First-principles data

[HSE12] CSe2 in P42/mnm: theoretical bandgap = 3.53 eV